First-principles data

Formula  Symmetry  System  Method  Magnetization M [μ_B/atom]
FePt$_8$  -  (100) surface slab, t$_{film}$ ≈ 8 Å, surface ∥ parent {110}_cubic  SCAN+rVV10  0.6
Mg2Sc2Co  I4/mmm  (001) surface, 10.0 Å film  PBEsol  0.1